Computed values

DFT-r2SCAN run on cubic Y2O3 in Ia-3, Si-on-Y substitution (Si_{Y}), charge +2, C1 but nearly C2 symmetry, local vibrational mode: the 3rd highest of 4 (remark: its lab check passed, but had no case like this) finished: harm. freq. = 766 cm-1, ω_harm (defect ²⁸Si → ³⁰Si) = 756 cm-1, harmonic frequency ω with an O atom 1.69 Å away from the defect's Si labeled as ¹⁸O instead of ¹⁶O = 749 cm-1
r2SCAN+rVV10 on r2SCAN geometries run on Zn atom dissolved interstitially in amorphous SrTiO3, charge state +2, averaged over cells (remark: not checked against measurements; a learned potential made the glass) finished: migration energy barrier to a distance of 10 Å, referenced to the lowest site = 1.81 eV
transition-state theory on r2SCAN+rVV10 with RPBE's prefactor run on a single Sb adatom at an A step (with a square microfacet) of Ni(111) (remark: this method missed its lab check on barriers) finished: terrace diffusion hop rate per path at 25 °C = 6.9e+09 s⁻¹, terrace diffusion hop rate per path at 100 °C = 2.1e+10 s⁻¹, terrace diffusion hop rate per path at 250 °C = 7.2e+10 s⁻¹
r2SCAN ΔSCF on r2SCAN+rVV10 geometries run on clean Pt(111), O atom (in CO; bonded to C) of the adsorbed product of the step CCTBA → CO* + C11H10Co2O5* (CCTBA dissociates at its Co-C bond), coverage 0.94 × 10¹⁴ cm⁻² (remark: its lab check passed, but had no case like this; the program warned about the relaxation's electronic state; the product may have lower forms) finished: E_B(O 1s) (E_F = 0, calibrated to one experimental line) = 530.35 eV
DFT-r2SCAN run on RhSi in Pnma, vacancy-mediated migration of Ga, replacing silicon, paired with a silicon vacancy, b the shortest and c the longest axis (remark: this method missed its lab check) finished: activation energy for diffusion with a frozen-in vacancy concentration = 0.80 eV
DFT-r2SCAN run on amorphous In2O3, O atom (bonded to 4 In; 3.01 Å from the defect) (the lower in shift of 2 such) at an O vacancy holding one H (charge +1; as H on metal; the missing O was bonded to 4 In; nearest metals In at 2.3 Å, In at 2.4 Å, In at 2.5 Å, In at 2.5 Å and In at 3.0 Å) (remark: not checked against measurements; a learned potential made the glass; without the cell's charged background, about 0.2 eV higher per unit of positive charge; with the core hole its sign may differ) finished: initial-state oxygen 1s core-electron binding energy minus its mean value in the film without defects = -0.06 eV, O 1s binding energy shift in the initial-state approximation, relative to the same atom without the defect = 0.13 eV
optB86b-vdW on r2SCAN geometries run on Ni2Si in Pnma, Nb-on-Si substitution (Nb_{Si}) (remark: not checked against measurements) finished: solution energy of Nb relative to bulk Nb and bulk Si = 1.75 eV
LDA on r2SCAN+rVV10 geometries run on a shorted capacitor of polar (Pca21) Hf0.5Zr0.5O2 (001) between W(110) electrodes, 8 cation planes thick, ordered alloy, bcc W strained to fit the film, single domain, polarization counted from cubic fluorite, with Sn in place of all the outermost cations at its top interface, polarized away from the top interface (remark: the same calculation in HSE06 missed its lab check; an interface reacted) finished: φ_Bn at the interface where P points from the electrode into the film = 2.05 eV, conduction-band offset from the electrode Fermi level (P toward the interface) = 1.76 eV, Φ_p (P pointing away from the interface) = 1.95 eV, depth of the valence-band maximum below the electrode Fermi level (P toward the interface) = 2.24 eV